Calculated properties

## Sr2SnH8 (C2/m)
r2SCAN results
mean distance from the H site to its first shell of neighbours: 2.142 Å

## BaAs$_2$H$_8$ (No. 12)
r2SCAN+D3(BJ) results
mean distance from the H site to its first shell of neighbours: 1.741 Å

## AlH$_2$Br (No. 12)
HSE06+D3 results
mean distance from the H site to its first shell of neighbours: 1.669 Å